First-principles data

With PBE, we obtain for the (101) face of tetragonal CoSn2 (cobalt distannide) in I4/mcm (8.2-Å-thick slab) a N(E) within ~0.2 eV of EF of 0.704 states/eV per atom.
Calculations on a monoclinic CoCu4(100) slab in C2/m (3.7-Å-thick slab) with WC yield a N(E) within ~0.2 eV of EF of 0.870 states/eV per atom, a spin polarization around the Fermi energy of -62.35 % and a largest on-site spin moment of 1.766 μB.
Calculations on LaAuAl3 in I4mm with PBEsol yield a N(E) within ~0.2 eV of EF of 0.256 states/eV per atom.
Calculations on a monoclinic HfTiGe2Si2(100) slab in C2 (6.6-Å-thick slab) with PBE yield a N(E) within ~0.2 eV of EF of 0.598 states/eV per atom.
Calculations on the (010) surface of PdNiGeSi in Pmn21 (10.9 Å film) with PBE yield a N(E) within ~0.2 eV of EF of 0.414 states/eV per atom.
Experimentally, Fe2O3 (α, R-3c) has an ordered moment of 4.9 μB (for Fe, 4.2 K). Calculations on Fe2O3 in R-3c with PBEsol yield a N(E) within ~0.2 eV of EF of 0.792 states/eV per atom, a spin polarization around the Fermi energy of -98.53 % and a largest on-site spin moment of 0.939 μB.
Calculations on a tetragonal RhPb2(101) slab in I4/mcm (8.8-Å-thick slab) with optB88-vdW yield a N(E) within ~0.2 eV of EF of 0.574 states/eV per atom.
With PBEsol, we obtain for a (100) thin film of YMnAl (~10 Å thick, indexed on the ordered crystal's axes, outermost Al replaced by Ga) a N(E) within ~0.2 eV of EF of 0.998 states/eV per atom, a spin polarization around the Fermi energy of -22.83 % and a largest on-site spin moment of 2.785 μB.
With r2SCAN, we obtain for the (001) surface of MnAl12 in Im-3 (7.4 Å film) a N(E) within ~0.2 eV of EF of 0.372 states/eV per atom.
Calculations on cubic SnGe in F-43m with PBE (remark: doubtful) yield a N(E) within ~0.2 eV of EF of 0.051 states/eV per atom.
Calculations on a (110) film of MnCoPtNi (about 8 Å thick (on the ordered crystal's own axes), with Fe for the outermost Mn) with PBEsol yield a N(E) within ~0.2 eV of EF of 1.028 states/eV per atom, a spin polarization around the Fermi energy of -44.04 % and a largest on-site spin moment of 3.074 μB.
Calculations on a rhombohedral TaW3(0001) slab in R-3m (5.6-Å-thick slab) with LDA yield a N(E) within ~0.2 eV of EF of 0.954 states/eV per atom.
Calculations on Cu3Au-type La3In with r2SCAN yield a N(E) within ~0.2 eV of EF of 1.287 states/eV per atom and a ⟨vF⟩ of 3.097 10⁵ m/s.
Calculations on an orthorhombic CoPtAl2(010) slab in Pmc2_1 (15.5-Å-thick slab) with PBEsol yield a N(E) within ~0.2 eV of EF of 0.718 states/eV per atom.
Calculations on a tetragonal WMoSi4(110) slab in P4/mmm (6.8-Å-thick slab) with PBE yield a N(E) within ~0.2 eV of EF of 0.618 states/eV per atom.
Calculations on NiSi2 in Fm-3m with PBE yield a N(E) within ~0.2 eV of EF of 0.304 states/eV per atom and a ⟨vF⟩ of 6.867 10⁵ m/s.
Calculations on the (001) face of Ag (metallic silver) (12.4-Å-thick slab) with r2SCAN yield a N(E) within ~0.2 eV of EF of 0.269 states/eV per atom.
Calculations on trigonal Si2CGe in P3m1 with PBE yield a N(E) within ~0.2 eV of EF of 0.238 states/eV per atom and a ⟨vF⟩ of 5.359 10⁵ m/s.
With WC, we obtain for the (111) surface of Mg3Sn in Pm-3m (5.1 Å film) (remark: doubtful: the k-mesh, or the interpolation on it, may be too coarse) a N(E) within ~0.2 eV of EF of 0.620 states/eV per atom.
With PBE, we obtain for an orthorhombic WMo3N2(100) slab in Imm2 (8.4-Å-thick slab) a N(E) within ~0.2 eV of EF of 0.629 states/eV per atom.
With PBE, we obtain for orthorhombic Ni2CuSn in Ama2 a N(E) within ~0.2 eV of EF of 0.591 states/eV per atom.
Calculations on trigonal Pt2Al3 in P-3m1 with PW91 yield a N(E) within ~0.2 eV of EF of 0.173 states/eV per atom.
Calculations on a (001) thin film of RuPt4 (parent-cubic {110} orientation, thickness of about 14 Å, with replacement of the outermost platinum by nickel) with revPBE yield a N(E) within ~0.2 eV of EF of 1.288 states/eV per atom.
With vdW-DF-C09, we obtain for trigonal Ga2NP in P3m1 a N(E) within ~0.2 eV of EF of 0.084 states/eV per atom.